Computed values

Crystal	Space group	Case	Method	Remark	Result
SiH3OCH3 + H2 → SiH4 + CH3OH protolysis transition state in the gas phase	-	reaction path with 2S+1 = 1	ωB97X-D3(BJ)	-	r_Si–O (breaking bond) 1.85 Å; bond order (Mayer) of the Si–O bond undergoing cleavage 0.62; H–H distance of the bond being broken 1.16 Å; MBO(H–H) for the bond being broken 0.36; r(Si–H) for the bond being formed 1.77 Å; BO_Mayer(Si–H) of the forming bond 0.57
Zr substituting for Se in free-standing monolayer 2H-WSe2	-	-	r2SCAN+rVV10	such values missed their lab check	charge-state transition level (+/0) referenced to the VBM 0.00 eV; charge-state transition level (+/0) under the CBM 1.70 eV; ε(+1/0) vs. vacuum -5.34 eV
S/Ir(111) (single adatom)	-	-	r2SCAN+rVV10	-	closest Ir separation at the diffusion saddle point (lowest-barrier hop) 2.24 Å; zTS − z_top(clean) for the lowest-barrier hop 1.79 Å; Bader charge at the transition state for the most favourable hop -0.26 e; absolute Hirshfeld spin moment of the adatom at the saddle point of the easiest hop 0.00 μB
gaseous WOF4(AsH3)	-	name: (arsine)tetrafluorooxotungsten	binary-encounter-Bethe (BEB) theory on G0W0 levels//ωB97X-D3(BJ)	not checked against measurements	electron collisional ionisation rate coefficient in a Maxwellian plasma with kT_e = 2 eV 1.1e-16 m³/s; electron collisional ionisation rate coefficient in a Maxwellian plasma with kT_e = 3 eV 1.3e-15 m³/s; electron collisional ionisation rate coefficient in a Maxwellian plasma with kT_e = 5 eV 1.2e-14 m³/s; electron collisional ionisation rate coefficient in a Maxwellian plasma with kT_e = 10 eV 7.8e-14 m³/s
substitutional P on the Ru site at the Σ3 (112)[1-10] symmetric tilt grain boundary of CsCl-type RuAl	-	one impurity atom per 0.87 nm²	PBEsol	not checked against measurements	segregation energy at the most stable site, relative to a substitutional site in bulk RuAl (negative = favorable segregation) -0.97 eV
Ge(100)-(2×1), with one SH and one H on each dimer, and every SH on the same side of the row	-	band of the Ge-S stretch of SH bonded to Ge (2 modes per cell) at the reacting site after the step S-H* + Hf(NMe2)4 → S-Hf(NMe2)3* + HNMe2, 1.3 nm² cell	rev-vdW-DF2	the product may have lower forms	intensity-weighted band center in the harmonic approximation 350 cm-1
oxidation of the Si-Si bond in the Si(OH)3-Si(SiH3)2GeH3 cluster (a model for SiGe) by CH3C(O)OOH in aqueous medium	-	with 3 extra water molecules treated explicitly, 1 mol L⁻¹ etchant, oxidation via a multistep mechanism	ωB97M-V/C-PCM//B3LYP-D4	this method missed its lab check	activation free energy at 25 °C (largest rise from the reactants or any earlier minimum) 78.2 kJ mol⁻¹; log₁₀(k_TST/s⁻¹) per bond (25 °C, [etchant] = 1 M) -0.9
amorphous SiO_x network with stoichiometry x = 1.75 (represented by Si40O70)	-	reaction Si-O + HCl → Si-Cl + H-O of one molecule with one Si-O bond, attack on Si bonded to 4 O, cleaving one typical 1.63 Å bond to O that bridges 2 Si at 137°	r2SCAN+rVV10	not checked against measurements; the glass is a bond-switching model	encounter complex energy relative to the infinitely separated molecule and glass -0.27 eV
the gas-phase dissociative electron attachment e⁻ + YPhCl2 → YCl2⁻ + Ph	-	-	B2GP-PLYP-D3(BJ)//ωB97X-D3(BJ)	not checked against measurements	thermochemical reaction threshold ΔE(0 K) 1.94 eV
the reaction CH3OH* → CH2OH* + H* on Ru(0001) precovered with 5.9 O per nm²	-	1.02 nm² cell	harmonic transition-state theory on rev-vdW-DF2	this method missed its lab check on clean surfaces' barriers; the barrier may be too high, as the path starts above the reactants' lowest state	log10 of the forward rate constant in s⁻¹ at 200 °C 2.8; log10 of the forward rate constant in s⁻¹ at 300 °C 4.5; log10 of the forward rate constant in s⁻¹ at 400 °C 5.6; log₁₀(k_−1/s⁻¹), reverse step, per site with θ = 1 for each reacting adsorbate, T = 300 °C 8.4
surface reaction HCHO* → CH2* + O* on the (111) face of rhodium at an initial methylcyclopentadienyl (MeCp) coverage of 1.9 nm⁻²	-	1.57 nm² of surface per periodic cell	RPBE//rev-vdW-DF2	any barrier to entering the layer is left out	saddle-point energy with respect to the gaseous reactant 0.78 eV
SiH2I2 adsorbed on GaN(0001) with NH2 on 3/4 of the top Ga atoms and NH3 on the remaining 1/4	-	molecularly adsorbed at 0.95 per nm²	r2SCAN+rVV10	not checked against measurements; the slab has an unscreened polarization field	E_slab+ads − E_slab − E_ads,free -0.46 eV
surface reaction N2O_ads → N2_ads + O_ads on Mo(110) with 1.7 × 10¹⁴ cm⁻² of preadsorbed C6H6	-	1.75 nm² of surface per periodic cell	rev-vdW-DF2	this method missed its lab check on clean surfaces' barriers; an adsorbed state may be short-lived; it may split as it lands	activation energy (Ea) relative to the adsorbed reactant state 0.03 eV
diamond cubic Si	Fd-3m	Zn on Si's site next to interstitial Co, charge 0, spin 1/2, about Cs symmetry, nucleus: Co with 1 Zn at 2.40 Å and 9 Si at 2.46 to 2.84 Å, part of the defect and with the most spin	PBEsol on HSE06 geometries	the ground state is unsure; may be spin-contaminated	∫(ρ↑ − ρ↓) dV over the atom's Voronoi cell 0.930 electrons
fivefold-coordinated site on the α-AlF3 (01-12) surface	-	reaction Al* + PEt3(g) → Al(PEt3)* at a top Al atom (originally bonded to 5 F), simulation cell with a 1.92 nm² cross-section parallel to the surface	HSE06-D3(BJ)//r2SCAN+rVV10	not checked against measurements	ligand uptake energy (negative = exothermic) -2.02 eV
amorphous oxide of In and Zn in the atomic ratio 1:3	-	O atom (bonded to 2 In and 2 Zn; 3.32 Å from the defect) at interstitial H (charge -1; as a hydroxyl; nearest metals Zn at 2.3 Å, Zn at 2.4 Å, Zn at 2.4 Å, In at 2.7 Å and Zn at 2.8 Å)	HSE06 on r2SCAN geometries	such values missed their lab check; a learned potential made the glass; it may ionize in a larger cell; metals trap two of the electrons, and in HSE06 such forms are almost never as stable as charge +1; includes a lasting rearrangement of the glass	¹⁷O NMR quadrupolar coupling parameter C_Q 2.46 MHz
substitutional Cl at the O site in a-InGaZnO with In:Ga:Zn = 1:1:2	-	O site, d(O–Zn) = 1.93, 2.01, 2.11 Å and d(O–In) = 2.08 Å in the defect-free cell	HSE06	a learned potential made the glass; not checked against measurements; one site in one model; includes a lasting rearrangement of the glass	reaction energy ΔE for V_O (charge 0) + ½Cl2 → filled site (charge +1) with EF at the conduction band minimum (negative if favourable) -1.51 eV
an extra Ir atom in amorphous SrTiO3	-	charge +1, mean over cells' lowest sites	r2SCAN	this method missed its lab check; a learned potential made the glass	d_min(Ir–X), X = any neighbouring atom 2.02 Å
IrO2 (iridium(IV) oxide)	P42/mnm, tetragonal	zirconium diffusion by exchange with a vacancy, occupying the Ir lattice site, associated with a missing Ir atom	RPBE on r2SCAN geometries	not checked against measurements; a structure wasn't relaxed in its final electronic state; activation energies built on it missed their lab check	migration energy along [001] 4.11 eV; upper bound on the 3D migration barrier 4.11 eV; E_saddle,max (solute hops) − E_min (solute–vacancy pair) 2.27 eV
a single Al adatom on Ag(111) under 3% of biaxial tension	-	-	transition-state theory on PBEsol with r2SCAN+rVV10's prefactor	not checked against measurements; only a scale, as the barrier is under 3 kT	jump rate per path along the easiest diffusion direction at 25 °C 5.9e+11 s⁻¹; jump rate per path along the easiest diffusion direction at 100 °C 8.1e+11 s⁻¹; jump rate per path along the easiest diffusion direction at 250 °C 1.2e+12 s⁻¹; jump rate per path along the easiest diffusion direction at 400 °C 1.4e+12 s⁻¹
bare rutile TiO2(110)	-	ordered monolayer of the carboxylic acid C7HF5O2 (R-COOH → RCOO* + H*, R = pentafluorophenyl, H* on a surface anion), molecular coverage 2.09 nm⁻², 2 per periodic cell	optB88-vdW on rev-vdW-DF2 geometries	this kind of calculation missed its lab check; sensitive to the slab's thickness; such changes were mostly too negative	WF shift vs. uncoated substrate (flat-band vacuum-level step) -0.55 eV
pre-reaction complex of the gas-phase abstraction Hf(N(CH3)2)4 + CH3 → Hf(CH3NCH2)(N(CH3)2)3 + CH4	-	doublet state	PW6B95-D3(BJ)//ωB97X-D3(BJ)	not checked against measurements	enthalpy change from the free reactants at 298 K -11.7 kJ mol⁻¹
C (carbon)	Fd-3m, cubic	substitutional chromium impurity (Cr_C), defect charge -1, spin moment 1 μB, 1×10²⁰ defects per cm³, phonon-electron scattering not included	r2SCAN + T-matrix and Boltzmann transport	this method missed its lab check on dopants that give free carriers; leaves out scattering by the defect's spin or reorientation; rough, as its electronic state depends on the k-points	κL (300 K, defect mass perturbation only) 698 W m⁻¹ K⁻¹; lattice thermal conductivity at 300 K with defect scattering from force-constant changes only 795 W m⁻¹ K⁻¹
OH-containing amorphous SiO2 (OH/Si molar ratio 1/6, cell composition Si36O75H6)	-	reaction Si-OH + H2S → Si-SH + H2O of one molecule with one Si-OH bond, at one 1.61 Å bond picked for a low transition state, with the attacked Si bonded to 4 O, and the leaving O to 1 H and 1 Si at an angle of 119° to the bond, before the molecule comes	r2SCAN+rVV10	the glass is a bond-switching model	partial charge of the attacked silicon from Bader analysis 3.26 e; Bader charge on the leaving O atom -1.46 e